DFT results

tetragonal Mg2SnSiN4 (space group I-4) by PET-MAD-S 1.6+D3(BJ) (machine-learned potential) -> isotropic shear modulus μ (Hill approximation) 86.34 GPa, VRH-averaged elastic modulus E 218.2 GPa, C11 230.4 GPa, C12 101.7 GPa, C13 128.9 GPa, C33 205.6 GPa
tetragonal Cs5Sr2Sb3 (space group I4/mmm) by SevenNet-l3i5 (machine-learned potential) -> isotropic shear modulus μ (Hill approximation) 5.53 GPa, VRH-averaged elastic modulus E 14.35 GPa, C11 20.03 GPa, C12 10.44 GPa, C13 6.86 GPa, C33 18.13 GPa